1. monoclinic TeO₂ (P2₁/c): HSE computed E_gap 3.25 eV; vs experimental value: TeO2 (α, P41212): optical gap 3.75 eV
2. InTeCl (Pmn21): HSE06+D3 E_f -0.76 eV atom⁻¹